Calculated properties

hydroxylated α-quartz SiO₂(101̄0) with 7.6 vicinal silanols nm⁻², etch step (*O)2SiF2 + HCl(g) → (*O)SiClF2 + *OH (HCl breaking the Si-O back bond; once the site has reacted with 1 HF), 1.31 nm² cell
functional: r²SCAN+rVV10
calculated electronic band gap of the thin slab prior to the step, with surface states included: 6.20 eV
calculated thin-slab bandgap (transition state, surface states included): 5.89 eV
calculated electronic band gap of the product-adsorbed thin slab, with surface states included: 6.03 eV

bare Ge(111), with adatoms and rest atoms (2×2), etch step PF3(g) → F (on 1 Ge) + PF2 (on 1 Ge) (PF3 breaking its P-F bond), 1.66 nm² cell
functional: HSE06-D3(BJ)//r²SCAN+rVV10
remark: its k-points omit Γ, so the gap may be too wide
calculated electronic band gap of the thin slab prior to the step, with surface states included: 0.86 eV
slab HOMO energy vs. vacuum before the reaction step: -4.87 eV
lowest unoccupied level of the slab relative to the vacuum level before reaction: -4.01 eV
calculated thin-slab bandgap (transition state, surface states included): 0.74 eV
calculated electronic band gap of the product-adsorbed thin slab, with surface states included: 0.79 eV

H/Si(111) at a coverage of one H on every top-layer Si atom, etch step (*Si)3Si(CH3) + HCl(g) → (*Si)2SiCl(CH3) + *SiH (HCl breaking the Si-Si back bond), 1.15 nm² cell
functional: HSE06-D3(BJ)//r²SCAN+rVV10
remark: its k-points omit Γ, so the gap may be too wide
calculated electronic band gap of the thin slab prior to the step, with surface states included: 1.85 eV
slab HOMO energy vs. vacuum before the reaction step: -5.12 eV
lowest unoccupied level of the slab relative to the vacuum level before reaction: -3.27 eV
calculated thin-slab bandgap (transition state, surface states included): 1.87 eV
calculated electronic band gap of the product-adsorbed thin slab, with surface states included: 1.91 eV